Calculated properties

* MgZn5S4Te2 in Cm, on the lattice of CdZn5S4Te2: HSE calculated E<sub>g</sub> 1.94 eV
* CdIn2SiN4 in I-42m, at 10 GPa: DSH calculated E<sub>g</sub> 2.08 eV
* Zr<sub>3</sub>Ti<sub>2</sub>Cu in P4/mmm: HSE calculated E<sub>g</sub> 0.00 eV
* CrB<sub>3</sub> in R-3m: LAK calculated E<sub>g</sub> 0.00 eV
* SrMgC<sub>2</sub>O<sub>6</sub> in R-3, +1% isotropic strain within the (0001) plane: PBEsol+D3(BJ) calculated E<sub>g</sub> 4.97 eV
* CaY<sub>3</sub>Pt<sub>4</sub>Zn<sub>2</sub> in C2, using the CaY<sub>3</sub>Pt<sub>4</sub>Cd<sub>2</sub> cell parameters: r²SCAN+SOC calculated E<sub>g</sub> 0.00 eV
* SrFe<sub>2</sub>F<sub>6</sub> in P-31m: r²SCAN+rVV10 calculated E<sub>g</sub> 0.00 eV
* W2IrPt in Pmmm: r²SCAN calculated E<sub>g</sub> 0.00 eV